First-principles data

| crystal | symmetry | case | functional | result |
|---|---|---|---|---|
| PdP$_{3}$ (211) surface | Im-3, cubic | terminated by P over P and P | DFT-r2SCAN | work function φ 5.07 eV |
| Ga$_{2}$Mg$_{5}$ | Ibam, orthorhombic | neutral vacant magnesium site (Va$_\text{Mg}$), Wyckoff 4a, (x, y, z) = (0, 0, 0.25), Mg-rich chemical potentials | DFT-r2SCAN | E$_{form}$ 0.65 eV |
| orthorhombic BeSiN$_{2}$ (100) surface | - | terminated by BeSiN$_{2}$ over BeSiN$_{2}$ | DFT-r2SCAN | outward shift δz of outer N atoms with respect to mid-slab -0.04 Å; outward shift δz of outer Be atoms with respect to mid-slab -0.24 Å; outward shift δz of outer Si atoms with respect to mid-slab -0.27 Å |
| Ge$_{5}$Te$_{4}$S (010) surface | Imm2, orthorhombic | terminated by GeTe over Te | r2SCAN+rVV10 | directionally averaged tensile surface stress -0.3 N/m |